Within harmonic transition-state theory on r²SCAN+rVV10//rev-vdW-DF2, *BH2Cl → *BHCl + *H over Mo(321) (remark: the same calculation in rev-vdW-DF2 missed its lab check on barriers; further bonds break past the saddle) is found to have a log10 of the forward rate constant in s⁻¹ (200 °C) of 12.7, a log10 of the forward rate constant in s⁻¹ (300 °C) of 12.8, a log10 of the forward rate constant in s⁻¹ (400 °C) of 13.0, a log10 of the backward rate constant in s⁻¹ (300 °C, per site at unit coverages) of 8.3 and a log10 of the reaction probability per collision from the gas (300 °C) of 0.0.
Within rev-vdW-DF2, the reaction between adsorbed Rh(CH2CHCH2)3 and one hydrogen adatom giving surface-bound Rh(CH2CHCH2)2 and CH3CHCH2 on the Si-terminated (011) face of MnP-structured RhSi (axes chosen so that b < a < c) (remark: this method missed its lab check; the saddle is only one stage's, and another may be higher; the barrier may be too low, as DFT didn't follow the whole path; DFT didn't follow the whole path) is found to have an activation barrier from the separately adsorbed reactants of 0.98 eV.
the first intermediate in the aqueous cleavage of the Si-O bond of Si(OH)3-OGe(OH)3 (a cluster model of SiGe's oxide) by acid hydrolysis with H3O⁺ (3 further explicit waters, etchant at 1 mol/L, associative path; at this point: adduct) was studied in B3LYP-D4/C-PCM, where its Si-O distance (bond to the leaving group) equals 1.782 Å.
The reaction Ru(chd)(CO)3 → Ru(chd)(CO)2* + CO (neutral ligand's displacement; chd = 1,3-cyclohexadiene) on OH-terminated α-Al2O3(0001) with a bridging-OH coverage of 15.3 per nm² (1.37 nm² cell) was studied in transition-state theory on HSE06-D3(BJ)//r²SCAN+rVV10 (remark: not checked against measurements; a higher saddle may lie on the way; a lower path may exist; the saddle may be that of another motion), where its log10 of the rate constant of crossing the barrier in s⁻¹ (from the adsorbed state, 100 °C) equals -10.4, its log10 of the rate constant of crossing the barrier in s⁻¹ (from the adsorbed state, 200 °C) equals -5.3, its log10 of the rate constant of crossing the barrier in s⁻¹ (from the adsorbed state, 300 °C) equals -2.0 and its log10 of the rate constant of crossing the barrier in s⁻¹ (from the adsorbed state, 400 °C) equals 0.4.
wurtzite GaN doped with 16.7% Yb on the cation sites (stress-free, one quasi-random Ga40Yb8N48 cell, single domain) was studied in r²SCAN (remark: not checked against measurements), where its piezoelectric constant e33 equals 1.24 C/m², its piezoelectric constant e31 equals -0.51 C/m², its piezoelectric constant e15 equals -0.29 C/m² and its piezoelectric constant e31,f of a clamped film equals -0.99 C/m².
The reaction Hf(NMe2)4 → Hf(NMe2)3* + NMe2* (Hf(NMe2)4 = tetrakis(dimethylamido)hafnium) at a full inhibitor layer of acetic acid (bound by AcOH → C2H3O2* + ½ H2; 7.6 per nm²), less one molecule per cell, on bare Ru(0001) surface (1.57 nm² cell, gas at 10 Pa) was studied in transition-state theory on optB88-vdW//r²SCAN+rVV10 (remark: not checked against measurements; a surface atom is drawn up, over an unknown barrier; from a constrained structure, not a true saddle; with estimated vibrations), where its log10 of the rate constant of the reaction from the adsorbed state in s⁻¹ (250 °C) equals -38.2.
the breaking of the silicon-silicon bond in SiH(SiH3)(OH)-SiH3 (a molecular model of silicon) by the HF2⁻ ion in water (3 further explicit waters, etchant at 1 mol/L, associative path) was studied in LC-ωPBE-D3(BJ)/SMD//B3LYP-D4 (remark: this method missed its lab check), where its Gibbs energy of the reactant complex relative to the separated reactants (25 °C) equals 21.9 kJ/mol, its Gibbs energy of the first transition state relative to the separated reactants (Si-F forms and 2 H transfers, 25 °C) equals 61.9 kJ/mol, its Gibbs energy of the first intermediate relative to the separated reactants (adduct, 25 °C) equals 38.3 kJ/mol, its Gibbs energy of the second transition state relative to the separated reactants (Si-Si breaks, 25 °C) equals 81.1 kJ/mol, its Gibbs energy of the second intermediate relative to the separated reactants (with the bond broken and a new group on the center, 25 °C) equals 79.4 kJ/mol and its Gibbs energy of the third transition state relative to the separated reactants (2 H transfers, 25 °C) equals 76.9 kJ/mol.
A C atom (in CO; bonded to O, and to N and Si of the surface) of reacted CO (turned into CH2NO (with NH2 from the slab, on Si)) on Si(100)-2×1 surface saturated with H–Si–Si–NH2 dimers, all oriented the same way within a row (coverage 0.85 per nm²) was studied in r²SCAN ΔSCF on r²SCAN+rVV10 geometries (remark: other products may be lower; less sure, as electrons probably drifted into a level that the hole pulls down), where its core-level C 1s binding energy (from the vacuum level of the adsorbate-free surface, calibrated to one measured line) equals 291.01 eV.
Within RPBE//rev-vdW-DF2, the formation of CO* and H* from adsorbed HCO on (010)-oriented ScSi with Sc/Si surface termination (Miller indices for c < a < b) (remark: not checked against measurements; the program warned about an electronic state) is found to have a reaction energy (each species adsorbed separately) of -0.11 eV.
Within r²SCAN+rVV10, one Li atom on free-standing monolayer 1H-MoTe2 with one Te vacancy in the upper face (at the transition state for passing through) is found to have a deformation energy of the sheet of 1.21 eV.
Within harmonic transition-state theory on r²SCAN+rVV10//rev-vdW-DF2, the reaction CH2* → CH* + H* on Al-terminated θ-CuAl2(001) (remark: the same calculation in rev-vdW-DF2 missed its lab check on barriers; the surface itself rearranges) is found to have a log10 of the forward rate constant in s⁻¹ (200 °C) of -2.0, a log10 of the forward rate constant in s⁻¹ (300 °C) of 0.7, a log10 of the forward rate constant in s⁻¹ (400 °C) of 2.6 and a log10 of the backward rate constant in s⁻¹ (300 °C, per site at unit coverages) of 4.6.
Chlorine trapped by the scandium vacancy in scandium trialuminide (Al3Sc) (space group #221) (Cl next to 12 Al) was studied in r²SCAN (remark: not checked against measurements), where its binding energy of interstitial Cl to the vacancy (positive if they attract, without zero-point energy) equals 2.54 eV and its binding energy of interstitial Cl to the vacancy (positive if they attract, with zero-point energy) equals 2.55 eV.
Within ωB97M-V/SMD//B3LYP-D4, aqueous acid attack by H3O⁺ on cluster-modeled ScN (Sc(OH)2(H2O)-NHSc(OH)2(H2O)) with hydrolytic Sc-N bond rupture (3 further explicit waters, etchant at 1 mol/L, hydrolysis) (remark: this method missed its lab check; includes the metal's uptake of water; the metal may hold too few waters; forms with a further bridge, which can be much lower, were left out) is found to have an electronic energy of the reactant complex relative to the separated reactants of -196.5 kJ/mol, an electronic energy of the transition state relative to the separated reactants (Sc-N breaks and H transfer) of -144.6 kJ/mol and an electronic energy of the product complex relative to the separated reactants of -237.0 kJ/mol.
Within HSE06 ΔSCF on r²SCAN+rVV10 geometries, a C atom (in C6H17HfN2; bonded to 3 H and C; one of 2 alike) of the adsorbed product of the step O-Hf(NEtMe)3* → O-HfH(NEtMe)2* + MeN=CHMe (earlier: Hf(NEtMe)4 binds at O-H and loses NEtMe as HNEtMe) on surface-hydroxylated m-HfO2(-111) (2.3 OH_t and 2.3 OH_br per nm²) (coverage 0.76 per nm²) (remark: not checked against measurements; the product may have lower forms) is found to have a core-level C 1s binding-energy shift (relative to C bonded to 3 H and C in gaseous Hf(NEtMe)4) of -0.11 eV.
Within r²SCAN, a substitutional chlorine impurity (Cl_O) in an amorphous oxide of Ga and Zn in the atomic ratio 1:5 (at an O site originally bonded to Zn at 1.96 Å, Zn at 2.00 Å, Zn at 2.02 Å, Zn at 2.03 Å, Fermi level at the conduction band minimum, against ½Cl2 and ½O2) (remark: a learned potential made the glass; not checked against measurements; one site in one model) is found to have a formation energy (charge +1) of 0.96 eV.
An O atom (neighbours In at 2.11 Å (which has 5 O), In at 2.21 Å (5 O), In at 2.21 Å (6 O), In at 2.34 Å (7 O); 2.97 Å from the defect) at an O vacancy holding two H (charge +1; as H2; the missing O was bonded to 1 In and 2 Ga; nearest metals Ga at 1.8 Å, In at 2.1 Å, Ga at 3.0 Å, Ga at 3.0 Å and Ga at 3.2 Å) in amorphous oxide of In and Ga in the atomic ratio 1:1 was studied in r²SCAN (remark: a learned potential made the glass; it may ionize in a larger cell; this form is never the stable one in HSE06), where its net s spin on the atom (in its PAW sphere) equals 0.009 electrons and its net p spin on the atom (in its PAW sphere) equals 0.066 electrons.
Within r²SCAN, wurtzite Al0.67Sc0.33N doped with 16.7% In on the cation sites (stress-free, one quasi-random Al24Sc16In8N48 cell, single domain) (remark: the same calculation in r2SCAN+rVV10 missed its lab check) is found to have a piezoelectric constant d33 of 18.7 pm/V, a piezoelectric constant d31 of -7.1 pm/V, a piezoelectric constant d15 of -3.0 pm/V and a piezoelectric constant d33,f of a clamped film (along c) of 10.33 pm/V.
Within r²SCAN + transition-state theory with r²SCAN vibrations, the Vac_Ru defect in ruthenium aluminide (RuAl) (space group #221) (remark: this method missed its lab check on diffusion in compounds; uses lower magnetic states in which it wasn't relaxed) is found to have a log10 of the defect's own diffusion coefficient in cm²/s at 300 °C of -20.5.
Within B2GP-PLYP-D3(BJ)//ωB97X-D3(BJ), the gas-phase dissociation n-C4F9 → 1-C4F8 + F (parent molecule: nonafluorobutyl radical) (remark: not checked against measurements) is found to have a bond dissociation energy at 0 K of 2.39 eV.
the gas-phase reaction [AlH2(vinyl)]2 → 2 AlH2(vinyl) was studied in CCSD(T)//PBE0-D3(BJ) (remark: not checked against measurements), where its dissociation enthalpy at 298 K equals 133.6 kJ/mol.
The Ag_Zn defect in wurtzite zinc oxide (space group #186) (net spin 2 μB at charge +1 and 1 μB at charge 0) was studied in HSE06 (remark: such values missed their lab check), where its emission width at 0 K (electron capture at charge +1) equals 0.38 eV.
calcium- and silicon-codoped wurtzite Al0.67Sc0.33N, with 4.17% and 4.17% of cation sites occupied, respectively (stress-free, one quasi-random Al28Sc16Si2Ca2N48 cell, lowest unconstrained path found for polarization reversal in 48 formula units) was studied in r²SCAN (remark: not checked against measurements), where its switching barrier equals 54.7 meV per formula unit.
A gain peak (mostly the antisymmetric Si-O stretch of O bonded to two Si) in the infrared difference spectrum (after less before, reacting groups only, field normal to the surface, 20 cm-1 line width) of the step O-H* + SiH2I2 → O-SiH2I* + HI on amorphous SiO2 with 4.1 OH per nm² (1.5 nm² cell) was studied in r²SCAN+rVV10 (remark: such values missed their lab check in r2SCAN+rVV10; one small patch, and a learned potential made the glass; the product may have lower forms), where its harmonic wavenumber equals 1141 cm-1.
An In atom (bonded to 6 O; 3.94 Å from the defect) at an O vacancy (charge 0; the missing O was bonded to 3 In and 1 Zn; nearest metals Zn at 1.9 Å, In at 2.0 Å, In at 2.1 Å, In at 2.3 Å and In at 3.7 Å) in amorphous oxide with a metal composition of In:Ga:Zn = 4:1:1 was studied in HSE06 on r²SCAN geometries (remark: such values missed their lab check, which had only other elements; a learned potential made the glass; it may ionize in a larger cell), where its quadrupole coupling C_Q of ¹¹⁵In equals -310 MHz.
The Sb_In defect in ordered In0.125Al0.875N (space group #8) (an ordered alloy, with the pure elements as reservoirs) was studied in HSE06 (remark: not checked against measurements), where its formation energy with Fermi level in mid gap equals 1.71 eV, its most stable charge with Fermi level in mid gap equals 2 e, its formation energy with Fermi level at valence band top (charge +2) equals -2.84 eV, its formation energy with Fermi level at valence band top (charge +1) equals 0.36 eV, its formation energy with Fermi level at valence band top (charge 0) equals 3.59 eV and its formation energy with Fermi level at valence band top (charge -1) equals 8.14 eV.
Within PBEsol with a finer k-mesh on r²SCAN+rVV10 geometries, a short-circuited ZrB2(0001)/Al0.67Sc0.33N(0001)/ZrB2(0001) capacitor with a wurtzite film and B-terminated electrodes (8 cation planes thick, ordered alloy with zigzag chains of the rarer cation, AlB2-type ZrB2 strained to fit the film, abrupt single-domain model) (remark: the same calculation in HSE06 missed its lab check) is found to have an electron barrier (interface that the polarization points away from) of 1.01 eV, an electron barrier (interface that the polarization points toward) of 1.94 eV, a hole barrier (interface that the polarization points away from) of 2.02 eV and a hole barrier (interface that the polarization points toward) of 1.08 eV.
The etch step (*Ge)3GeH + H2(g) → (*Ge)2GeH2 + *GeH (H2 breaking the Ge-Ge back bond) on Ge(111) surface with each topmost Ge atom bonded to one H atom (1.25 nm² cell) was studied in HSE06-D3(BJ)//r²SCAN+rVV10 with a ωB97M-V cluster correction (remark: not checked against measurements), where its adsorption energy before reaction (negative if bound) equals -0.03 eV and its reaction energy (from the separated reactants to the product) equals 1.00 eV.
gaseous FeF2(CO)2⁻ (quartet, anion of: dicarbonyldifluoroiron) was studied in PBE0-D3(BJ)//ωB97X-D3(BJ) (remark: a ground state's spin is unsure), where its electronic energy of the doublet relative to the quartet equals 0.39 eV.
Within LDA, an antiparallel bilayer of SnS2 sliding from AbC AcB to AbC BaC stacking (sites lettered from the bottom, anions in capitals) (remark: not checked against measurements; the LDA lacks long-range dispersion) is found to have an interlayer binding energy of 10.85 meV/Å².
zinc- and silicon-codoped wurtzite AlN, with 16.7% and 16.7% of cation sites occupied, respectively ((0001) film at 0% biaxial strain, one quasi-random Al32Zn8Si8N48 cell) was studied in r²SCAN+rVV10 (remark: not checked against measurements), where its longitudinal sound speed along c at open circuit equals 10.33 km/s.
Within HSE06, the W_Si defect in 3C-silicon carbide (space group #216) is found to have an emission width at 300 K (hole capture at charge +1) of 0.43 eV.
Within r²SCAN, N on O's site in amorphous In-Ga-Zn oxide (In:Ga:Zn = 1:1:2) (at an O site originally bonded to Ga at 1.86 Å, Ga at 1.88 Å, Zn at 1.99 Å, Fermi level at the conduction band minimum, against ½N2 and ½O2) (remark: a learned potential made the glass; not checked against measurements, and a related check on crystals missed; one site in one model; includes a lasting rearrangement of the glass; the holes would rather be in the valence band) is found to have a formation energy (charge +1) of 5.90 eV.